DFT results

Calculations on the (0001) face of SnGeO₃ [R3̄, #148] with DD-RSH-CAM, with the vacuum from r2SCAN+rVV10 yield a DD-RSH-CAM ionization potential of the most stable surface of 5.61 eV and a DD-RSH-CAM electron affinity of 1.94 eV.